HSE gives CoPt2 (space group Immm) (remark: doubtful: the run may have ended in a false, metastable or unconverged electronic or spin state) a volume per atom of 14.5 A^3/atom.
SevenNet-0 (machine-learned potential) gives In2Al3As3Bi2 (space group Imm2) a bulk modulus B0 of 47 GPa.